Compound & Symmetry & Case & Theory & Remark & E$_{surf}$ [J/m^2] \\
\hline
Hf$_{2}$Mn$_{3}$Si (11$\bar{2}$0) & P6$_{3}$/mmc, No. 194 & - & DFT-r2SCAN & - & 2.09 \\
NaBaAlWO$_{6}$ (10$\bar{1}$) & P1, No. 1 & - & DFT-r2SCAN & - & 0.86 \\
Y$_{2}$MgTe$_{4}$ (311) & Fd$\bar{3}$m, No. 227 & - & DFT-r2SCAN & - & 0.53 \\
TiMnRuGa & F-43m & (311) surface & r2SCAN+rVV10 & - & 2.29 \\
CaFe$_{6}$O$_{10}$ (001) & P$\bar{1}$, No. 2 & - & r2SCAN+U & may be polar & 1.30 \\
NiFe$_{2}$O$_{4}$ (010) & C2/m, No. 12 & - & r2SCAN+U & - & 1.58 \\
Co$_{7}$Rh (331) & Fm$\bar{3}$m, No. 225 & - & DFT-r2SCAN & - & 2.52 \\
K3LiGe2Si2 & Pnma & (013) surface & DFT-r2SCAN & - & 0.36 \\